Computed values

* SH/H-terminated Ge(100)-(2×1) (one of each per dimer, all SH on the same side of the dimer row), band of the S-H stretch of SH bonded to Ge (4 modes per cell), 1.3 nm² per periodic cell: r2SCAN+rVV10 mean length of the stretching bonds 1.347 Å, Cartesian force constant between the bond's two atoms (along the bond) 24.5 eV/Å²
* amorphous multicomponent oxide with In, Ga and Zn cations in a mole ratio of 2:3:1, Ga atom (neighbours O at 1.84, 1.90 and 1.91 Å; H at 1.53 Å; nearest metal Ga at 2.87 Å; 1.53 Å from the defect) at an O vacancy holding one H (charge -1; as H on metal; the missing O was bonded to 1 In, 2 Ga and 1 Zn; nearest metals Zn at 1.5 Å, Ga at 1.8 Å, Ga at 2.1 Å, Zn at 2.6 Å and In at 3.6 Å): LAK ΔSCF on r2SCAN geometries (remark: not checked against measurements; a learned potential made the glass; metals trap two of the electrons, and in HSE06 such forms are almost never as stable as charge +1; without the cell's charged background, about 0.2 eV higher per unit of positive charge) core-level Ga 2p binding-energy shift (relative to its element's mean in the defect-free film) -0.01 eV
* non-crystalline InGaZnO4 formed by cooling at 270 kelvin per picosecond, In atom (bonded to 5 O; 2.87 Å from the defect) at an O vacancy (charge +2; the missing O was bonded to 1 In, 1 Ga and 1 Zn; nearest metals Ga at 1.7 Å, Zn at 2.4 Å, In at 2.9 Å, Zn at 3.1 Å and In at 3.6 Å): DFT (r2SCAN) (remark: such values missed their lab check, which had only other elements; a learned potential made the glass; the structure isn't a minimum in HSE06) quadrupole coupling C_Q of ¹¹⁵In 305 MHz, field-gradient asymmetry η 0.48
* slab model of the antipolar orthorhombic Pbca HfO2 (001) surface (free-standing, 6 cation layers), (a, b, c) = (10.0, 5.2, 5.0) Å for indexing, 2:1 F-for-O exchange on both faces, 2 O replaced per face per 52 Å² cell: r2SCAN+rVV10 (remark: not checked against measurements) surface energy (mean of both faces, relative to the crystal and free HF and H2O at 0 K) 0.52 J/m², energy relative to the bulk monoclinic (P21/c) phase and free HF and H2O at 0 K 163.9 meV per cation, energy of the crystal that it was cut from relative to the bulk monoclinic (P21/c) phase 24.0 meV per cation, energy change from the bare film (per O replaced by 2 F, taking up HF and giving off H2O, negative if favorable) -2.748 eV, magnitude of the difference between its faces' vacuum levels 0.00 eV, change in ionisation energy from the bare film (from the bulk band edge, mean of both faces) 1.27 eV